With PBEsol, we obtain for WGe (P-6m2) a DOS within ~0.2 eV of EF of 0.297 states/eV per atom, an avg. Fermi velocity vF of 4.934 10⁵ m/s, a direction-averaged Drude plasma frequency of 3.603 eV, an in-plane Drude plasma frequency of 3.011 eV, an unscreened plasma frequency along c of 4.562 eV and an orientationally averaged ρλ figure of merit of 21.36 10⁻¹⁶ Ω m².
With PBEsol, we obtain for delta′-LiAl3 a DOS within ~0.2 eV of EF of 0.314 states/eV per atom, an avg. Fermi velocity vF of 11.93 10⁵ m/s, a modulus of rigidity (Hill average) of 43.66 GPa, an E_VRH of 107.7 GPa, a c11 of 127.3 GPa and a c12 of 37.36 GPa.
With LDA, we obtain for cubic Li2RhAl (F-43m) a DOS within ~0.2 eV of EF of 0.323 states/eV per atom and an avg. Fermi velocity vF of 7.906 10⁵ m/s.
With PW91, we obtain for rhombohedral Li5Sn2 (R-3m) a DOS within ~0.2 eV of EF of 0.183 states/eV per atom.
Calculations on tetragonal Ge3C (P-4m2) with PBE yield a DOS within ~0.2 eV of EF of 0.085 states/eV per atom.
Calculations on tetragonal RhPtNiAl3 (P4mm) with r2SCAN yield a DOS within ~0.2 eV of EF of 0.340 states/eV per atom.
Calculations on inverse perovskite Ti3InC with rev-vdW-DF2 yield a DOS within ~0.2 eV of EF of 0.709 states/eV per atom, a modulus of rigidity (Hill average) of 90.12 GPa, an E_VRH of 225.7 GPa, a c11 of 297.7 GPa, a c12 of 78.84 GPa and a c44 of 79.12 GPa.
Calculations on rock-salt ScN (Fm-3m) (P = 4 GPa) with PBEsol yield a DOS within ~0.2 eV of EF of 0.031 states/eV per atom.